We ran PBEsol on InGaAsSb (P3m1) (remark: doubtful: two programs disagree under PBEsol) and found that its average lattice thermal conductivity at 300 K is 6.146 W/m·K, its in-plane (⊥ c) lattice thermal conductivity at 300 K is 6.640 W/m·K, its lattice thermal conductivity κ_L along c at 300 K is 5.158 W/m·K and its orientation-averaged phonon thermal conductivity at 300 K for isotopically pure material is 6.173 W/m·K.
We ran r2SCAN on tetragonal LaVO4 (I41/amd) and found that its average lattice thermal conductivity at 300 K is 8.113 W/m·K, its in-plane (⊥ c) lattice thermal conductivity at 300 K is 7.240 W/m·K, its lattice thermal conductivity κ_L along c at 300 K is 9.858 W/m·K and its orientation-averaged phonon thermal conductivity at 300 K for isotopically pure material is 8.120 W/m·K.
Experimentally, Ge (Fd-3m) has a thermal conductivity of 58.6 W/(m K) (diamond cubic, 298 K). We ran PBEsol on diamond-cubic germanium (Fd-3m) and found that its average lattice thermal conductivity at 300 K is 51.63 W/m·K and its orientation-averaged phonon thermal conductivity at 300 K for isotopically pure material is 57.31 W/m·K.
When MgZnSSe (Pmm2) (at 0.5 GPa) is calculated with PET-MAD-S 1.6 (machine-learned potential), the average lattice thermal conductivity at 300 K is 17.78 W/m·K and the orientation-averaged phonon thermal conductivity at 300 K for isotopically pure material is 18.96 W/m·K.
We ran PBEsol on CdHg3Zn4S8 (P3m1) (remark: doubtful) and found that its average lattice thermal conductivity at 300 K is 1.534 W/m·K, its in-plane (⊥ c) lattice thermal conductivity at 300 K is 1.873 W/m·K, its lattice thermal conductivity κ_L along c at 300 K is 0.855 W/m·K and its orientation-averaged phonon thermal conductivity at 300 K for isotopically pure material is 1.563 W/m·K.
As measured, ZnTe (F-43m) has a thermal conductivity of 0.18 W/(cm K), or 18 W/(m K) (cubic, 300 K). When zinc telluride (F-43m) is calculated with PBEsol, the average lattice thermal conductivity at 300 K is 22.79 W/m·K and the orientation-averaged phonon thermal conductivity at 300 K for isotopically pure material is 24.13 W/m·K.
We ran r2SCAN on ordered Ba0.5Sr0.5O (Pbcm) (superlattice period 2 + 2) and found that its average lattice thermal conductivity at 300 K is 3.529 W/m·K and its orientation-averaged phonon thermal conductivity at 300 K for isotopically pure material is 3.535 W/m·K.
We ran PET-MAD-S 1.6 (machine-learned potential) on HfZrO4 (I-4m2) (+0.75% biaxial strain in the (001) plane) and found that its average lattice thermal conductivity at 300 K is 11.94 W/m·K, its in-plane (⊥ c) lattice thermal conductivity at 300 K is 14.91 W/m·K, its lattice thermal conductivity κ_L along c at 300 K is 5.990 W/m·K and its orientation-averaged phonon thermal conductivity at 300 K for isotopically pure material is 12.01 W/m·K.
When InGa2AlP4 (R3m) is calculated with PET-MAD-S 1.6 (machine-learned potential), the average lattice thermal conductivity at 300 K is 30.55 W/m·K, the in-plane (⊥ c) lattice thermal conductivity at 300 K is 36.81 W/m·K, the lattice thermal conductivity κ_L along c at 300 K is 18.04 W/m·K and the orientation-averaged phonon thermal conductivity at 300 K for isotopically pure material is 31.30 W/m·K.
We ran r2SCAN on MgZn2O3 (I4/mmm) (+0.8% biaxial strain in the (001) plane) and found that its average lattice thermal conductivity at 300 K is 13.04 W/m·K, its in-plane (⊥ c) lattice thermal conductivity at 300 K is 14.41 W/m·K and its orientation-averaged phonon thermal conductivity at 300 K for isotopically pure material is 13.21 W/m·K.
We ran PBEsol on ordered Zn0.5Cd0.5Se (P-4m2) and found that its average lattice thermal conductivity at 300 K is 7.181 W/m·K, its in-plane (⊥ c) lattice thermal conductivity at 300 K is 7.278 W/m·K, its lattice thermal conductivity κ_L along c at 300 K is 6.985 W/m·K and its orientation-averaged phonon thermal conductivity at 300 K for isotopically pure material is 7.352 W/m·K.
We ran PET-MAD-S 1.6 (machine-learned potential) on CaGaOP (P3m1) and found that its average lattice thermal conductivity at 300 K is 11.84 W/m·K, its in-plane (⊥ c) lattice thermal conductivity at 300 K is 12.35 W/m·K, its lattice thermal conductivity κ_L along c at 300 K is 10.84 W/m·K and its orientation-averaged phonon thermal conductivity at 300 K for isotopically pure material is 12.04 W/m·K.
When Y2HfO5 (Cmcm) is calculated with PET-MAD-S 1.6 (machine-learned potential), the average lattice thermal conductivity at 300 K is 6.083 W/m·K and the orientation-averaged phonon thermal conductivity at 300 K for isotopically pure material is 6.091 W/m·K.
When Al8AsN7 (F-43m) is calculated with r2SCAN, the average lattice thermal conductivity at 300 K is 54.06 W/m·K and the orientation-averaged phonon thermal conductivity at 300 K for isotopically pure material is 54.07 W/m·K.
We ran PET-OMAD-S (machine-learned potential) on Ba2CaO6Se (Fm-3m) and found that its average lattice thermal conductivity at 300 K is 5.677 W/m·K and its orientation-averaged phonon thermal conductivity at 300 K for isotopically pure material is 5.758 W/m·K.
We ran r2SCAN on Na2Mg2SbBi (P4mm) and found that its average lattice thermal conductivity at 300 K is 2.026 W/m·K, its in-plane (⊥ c) lattice thermal conductivity at 300 K is 2.464 W/m·K, its lattice thermal conductivity κ_L along c at 300 K is 1.148 W/m·K and its orientation-averaged phonon thermal conductivity at 300 K for isotopically pure material is 2.076 W/m·K.
When CdZn5O6 (C222) is calculated with PET-OMAD-S (machine-learned potential), the average lattice thermal conductivity at 300 K is 15.40 W/m·K and the orientation-averaged phonon thermal conductivity at 300 K for isotopically pure material is 16.31 W/m·K.
When ordered Mg0.75Zn0.25O (Imm2) is calculated with PET-OMat-S (machine-learned potential), the average lattice thermal conductivity at 300 K is 19.95 W/m·K and the orientation-averaged phonon thermal conductivity at 300 K for isotopically pure material is 20.57 W/m·K.
When ordered Mg0.5Zn0.5O (I4_1/amd) (uniaxially strained by -1.6% along [001]) is calculated with r2SCAN, the average lattice thermal conductivity at 300 K is 18.10 W/m·K, the in-plane (⊥ c) lattice thermal conductivity at 300 K is 18.02 W/m·K, the lattice thermal conductivity κ_L along c at 300 K is 18.25 W/m·K and the orientation-averaged phonon thermal conductivity at 300 K for isotopically pure material is 18.36 W/m·K.
We ran PET-OMAD-S+D3(BJ) (machine-learned potential) on S2ScTl (P6_3/mmc) and found that its average lattice thermal conductivity at 300 K is 3.471 W/m·K, its in-plane (⊥ c) lattice thermal conductivity at 300 K is 3.770 W/m·K, its lattice thermal conductivity κ_L along c at 300 K is 2.874 W/m·K and its orientation-averaged phonon thermal conductivity at 300 K for isotopically pure material is 3.481 W/m·K.
We ran PET-MAD-S 1.6 (machine-learned potential) on ScInAl2N4 (P-4m2) (-1.2% biaxial strain in the (100) plane) and found that its average lattice thermal conductivity at 300 K is 70.44 W/m·K, its in-plane (⊥ c) lattice thermal conductivity at 300 K is 89.97 W/m·K, its lattice thermal conductivity κ_L along c at 300 K is 31.39 W/m·K and its orientation-averaged phonon thermal conductivity at 300 K for isotopically pure material is 70.75 W/m·K.
We ran PET-OMAD-S+D3(BJ) (machine-learned potential) on Ga2S2Te (I4_1md) and found that its average lattice thermal conductivity at 300 K is 1.473 W/m·K, its in-plane (⊥ c) lattice thermal conductivity at 300 K is 1.477 W/m·K, its lattice thermal conductivity κ_L along c at 300 K is 1.464 W/m·K and its orientation-averaged phonon thermal conductivity at 300 K for isotopically pure material is 1.488 W/m·K.
We ran PET-OMat-S (machine-learned potential) on ZnCdS2 (Pmc21) and found that its average lattice thermal conductivity at 300 K is 10.90 W/m·K and its orientation-averaged phonon thermal conductivity at 300 K for isotopically pure material is 11.44 W/m·K.
We ran PET-MAD-S 1.6 (machine-learned potential) on NaRbS (P4/nmm) (uniaxially strained by +0.5% along [001]) and found that its average lattice thermal conductivity at 300 K is 1.869 W/m·K, its in-plane (⊥ c) lattice thermal conductivity at 300 K is 2.105 W/m·K, its lattice thermal conductivity κ_L along c at 300 K is 1.396 W/m·K and its orientation-averaged phonon thermal conductivity at 300 K for isotopically pure material is 1.874 W/m·K.